Calculated properties

| crystal | symmetry | method | average volume per atom [Å³ per atom] |
|---|---|---|---|
| MnIr2Te6 | C2/m | r²SCAN | 25 |
| CsKPuCl6 | P-31c | r²SCAN+rVV10 | 37 |